Computed values

A C atom (in C12H33HfN4; bonded to 3 H and C; one of 4 alike) of reacted Hf(NEtMe)4 (turned into C12H33HfN4 (with H from the slab, on Ga and O)) on OH-terminated amorphous InGaZnO$_{4}$ (6.9 OH nm⁻²) (at a coverage of 0.43/nm²) was studied in PBEsol ΔSCF on r2SCAN+rVV10 geometries (remark: its lab check passed, but had no case like this; one small patch, and a learned potential made the glass; the surface is metastable, as it has a lower form; other products may be lower), where its core-level C 1s binding energy (from the vacuum level of the adsorbate-free surface, calibrated to one measured line) equals 289.68 eV.
The band of the O-H stretch of OH bonded to two Hf (the higher in wavenumber of 2 such; one mode per cell) at the reacting site before the step O-H* + O-HfCl3* → (O)2HfCl2* + HCl (earlier: HfCl4 binds at O-H and loses Cl as HCl) on a-HfO$_{2}$ (6.7 OH/nm²) (cell area 1.2 nm²) was studied in GGA-PBEsol (remark: not checked against measurements; one small patch, and a learned potential made the glass), where its infrared intensity (per cell, field normal to the surface) equals 20 km/mol.
Within DD-PBE0 on r2SCAN geometries, an interstitial Ir atom in hydrogenated amorphous carbon (a-C:H) containing 36 at.% H (q = 0, mean over supercells) (remark: not checked against measurements; the glass is a bond-switching model; charge or spin leaves the guest in some cells; a saddle is unconfirmed; a lower path may be missing) is found to have a barrier to migrate 10 Å from its lowest site of 3.57 eV.
Within r2SCAN+rVV10, one CO molecule in As$_{2}$Se$_{3}$ in the amorphous state (at the bottleneck in one periodic cell, closest contact 2.96 Å between O of the gas and As of the glass, opening centred 1.31 Å from the nearest atom of the undisturbed structure) (remark: not checked against measurements; a learned potential made the glass; a lower path may be missing) is found to have a barrier to permeation (highest point of the easiest path through the glass, relative to the free gas) of 0.84 eV, a barrier to diffusion (highest point of the easiest path through the glass, relative to the lowest site) of 0.95 eV and a zero-point correction to the barrier to permeation of 0.04 eV.
an O vacancy with added H near the interface of Al2O3 on As-terminated In0.5Ga0.5As(001) (1.0 Å into the amorphous Al2O3 from interface 1, the upper As-terminated (001) face of In0.5Ga0.5As against Al2O3) was studied in HSE (remark: one site in one model; includes a wider rearrangement of the stack; not checked against measurements), where its passivation reaction energy (negative if exothermic) exchanging atoms with H2 molecules (Fermi level at mid-gap of In0.5Ga0.5As) equals 0.85 eV.
Within r²SCAN, an O atom (bonded to 4 In; 3.41 Å from the defect) at interstitial H (charge -1; as a hydroxyl; nearest metals In at 2.6 Å, In at 2.7 Å, In at 2.7 Å, In at 2.9 Å and In at 3.5 Å) in In$_{2}$O$_{3}$ in the amorphous state (remark: not checked against measurements; a learned potential made the glass; it may ionize in a larger cell; metals trap two of the electrons, and in HSE06 such forms are almost never as stable as charge +1; includes a lasting rearrangement of the glass; without the cell's charged background, about 0.2 eV higher per unit of positive charge; with the core hole its sign may differ) is found to have an initial-state O 1s binding-energy shift (relative to its element's mean in the defect-free film) of 0.18 eV and an initial-state O 1s binding-energy shift (relative to the same atom without the defect) of -0.18 eV.
AlSb (aluminum antimonide) [F$\bar{4}$3m, No. 216] (shear plane (111), shear direction [$\bar{1}$$\bar{1}$2], remaining stresses zero) was studied in r²SCAN, where its shear modulus (at small strain) equals 26.9 GPa.
the reaction MoO(OH)Br2* + H* → MoOBr2* + H2O* on Mo/Si-terminated tetragonal MoSi2(110) was studied in r2SCAN+rVV10//rev-vdW-DF2 (remark: the same calculation in rev-vdW-DF2 missed its lab check; the saddle is only one stage's, and another may be higher; DFT didn't follow the whole path), where its activation barrier from the separately adsorbed reactants equals 1.87 eV.
the reaction RuCl4(g) + 2 [Al(CH3)2Cl]2(g) → Ru(s) + 4 Al(CH3)Cl2(g) + 4 CH3(g) was studied in optB88-vdW//rev-vdW-DF2 (remark: this method missed its lab check, putting depositions too far uphill), where its electronic reaction energy equals 3.84 eV, its reaction free energy with each gas at 1 bar (200 °C) equals -0.32 eV, its reaction free energy with each gas at 1 bar (300 °C) equals -1.08 eV and its reaction free energy with each gas at 1 bar (400 °C) equals -1.84 eV.
Within PBEsol ΔSCF on r2SCAN+rVV10 geometries, a surface Ga atom (bonded to 4 O; 0.5 Å below the adsorbate-free surface's top heavy atom) beside reacted BCl3 (split into BCl2 (on Ga and O) and Cl (on Ga)) on bare β-Ga2O3(010) (coverage 0.73 per nm²) (remark: its lab check passed, but had no case like this; the surface is metastable, as it has a lower form; other products may be lower) is found to have a core-level Ga 2p3/2 binding-energy shift (relative to the substrate's own line) of 0.83 eV.
The band of the O-C stretch of CH3 bonded to O (mixed with the Si-O stretch of O bonded to C and Si; 3 modes per cell) at the reacting site after the step O-H* + Si(nPr)(OMe)3 → O-Si(OMe)3* + C3H8 on a-SiO$_{2}$ (4.1 OH/nm²) (cell area 1.5 nm²) was studied in GGA-PBEsol (remark: such values missed their lab check in r2SCAN+rVV10; one small patch, and a learned potential made the glass; the product may have lower forms), where its harmonic wavenumber (intensity-weighted mean) equals 1085 cm-1.
Within RPBE, Sn diffusion along the coincidence interface of Cu(111) with β-Si3N4(0001) (matched at 9:1 surface cells, rotated by 0°, Si3N4 strained by -0.3% and -0.3%) (remark: the same calculation in r2SCAN missed its lab check; an idealized interface) is found to have a migration barrier of the pair of substitutional Sn and a vacancy on Cu sites (along [-101]) of 1.29 eV and a migration barrier of the pair of substitutional Sn and a vacancy on Cu sites (along [1-21]) of 1.29 eV.
Within PBEsol on HSE06 geometries, Al on La's site next to a vacancy of O in hexagonal La2O3 [P-3m1] (charge -2, spin 1, on the O site with 4 La at a mean 2.39 Å, about C1 symmetry, nucleus: La with 6 O at 2.38 to 2.85 Å, 3.92 Å from the atom with the most spin) (remark: the ground state is unsure; probably depends on the cell's size) is found to have a net spin on the atom (in its Voronoi cell) of 0.161 electrons.
Ir on Ga's site in wurtzite GaN [P63mc] (charge -1, spin 3/2, about C3v symmetry, nucleus: Ir with 4 N at 2.11 to 2.14 Å, part of the defect and with the most spin) was studied in PBEsol on HSE06 geometries, where its net spin on the atom (in its Voronoi cell) equals 1.776 electrons.
Within r²SCAN, an In atom (bonded to 5 O; 2.69 Å from the defect) at an O vacancy holding two H (charge +2; as one H on metal and a hydroxyl; the missing O was bonded to 4 In; nearest metals In at 2.1 Å, In at 2.2 Å, In at 2.5 Å, In at 2.6 Å and Ga at 3.6 Å) in a-InGaO (In:Ga = 2:1) (remark: not checked against measurements; a learned potential made the glass; without the cell's charged background, about 0.2 eV higher per unit of positive charge; with the core hole its sign may differ) is found to have an initial-state In 1s binding-energy shift (relative to its element's mean in the defect-free film) of -0.22 eV and an initial-state In 1s binding-energy shift (relative to the same atom without the defect) of 0.17 eV.
the reactant complex (RC) of NiCl$_{2}$ + HN(CH$_{3}$)$_{2}$ → Ni(N(CH$_{3}$)$_{2}$)Cl + HCl, a gas-phase protolysis (spin triplet) was studied in ωB97X-D3(BJ), where its H-Cl distance (bond that the reaction forms) equals 2.81 Å and its H-Cl Mayer bond order (bond that the reaction forms) equals 0.03.